Simulation summary

Calculations on Zn at the Rh(111)/TiN(111) coincidence interface with N-terminated TiN (one solute atom per 1.00 nm², matched at 16:13 surface cells, rotated by 13.9°, TiN strained by -0.4% and -0.4%) with r²SCAN (remark: this method missed its lab check; an idealized interface, with no sites tried inside the TiN; the host has moments that may be an artifact) yield a Rice-Wang strengthening energy per solute atom (positive = strengthening, negative = embrittling), solute remaining on the TiN surface of 0.40 eV and a segregation-induced change in W_sep per unit area (solute staying on the TiN fracture surface) of 0.06 J/m^2. Calculations on a vacancy–hydrogen defect pair (V_O–H_i) in monoclinic HfO2 (on the O site with 4 Hf neighbours at a mean 2.20 Å, net spin 1 μB at charge 0 and 0 μB at charge -1, in a metastable form at charge 0) with r²SCAN (remark: one charge is never the lowest (negative U); such energies were too low in their lab check) yield a vertical photoionization energy for electron emission from charge state -1 of 2.07 eV. Calculations on dissolved K in Nb2N [P-31m] (rich limits set by the pure elements or spontaneous vacancies, ignoring other compounds) with PBEsol on r2SCAN geometries (remark: the same calculation in r2SCAN missed its lab check) yield an activation energy for Nb-vacancy-mediated diffusion at equilibrium under Nb-rich conditions, referenced to the most stable site of 6.18 eV and an equilibrium activation energy for diffusion by the Nb vacancy mechanism, relative to its most stable site (N-rich limit) of 4.57 eV. With PBEsol on HSE06 geometries, we obtain for a nitrogen–titanium defect pair (N_O–Ti_Hf) in zircon-type HfSiO4 (charge 0, spin 1/2, about Cs symmetry, nucleus: Ti with 7 O at 2.01 to 2.27 Å and 1 N at 2.06 Å, part of the defect, 2.06 Å from the atom with the most spin) (remark: transition-metal guests' couplings missed their lab check) a ⁴⁷Ti isotropic hyperfine coupling constant of 3.40 MHz and an A_dip(⁴⁷Ti) (A∥ = A_iso + 2A_dip) of -0.33 MHz.